First-principles data

| Crystal | System | Theory | Remark | Binding energy E_b of the carbon 1s level with respect to the vacuum level of the surface without adsorbates (calibrated to one measured line) [eV] |
|---|---|---|---|---|
| α-cristobalite SiO2(101) with 4.9 Q³ silanols/nm² | C atom (bonded to 3 C) of intact adsorbed Sc(MeCp)3, surface coverage 0.61 nm⁻² | r2SCAN ΔSCF on r2SCAN+rVV10 geometries | its lab check passed, but had no case like this; partly dissociated, with a bond stretched by over 18% | 288.63 |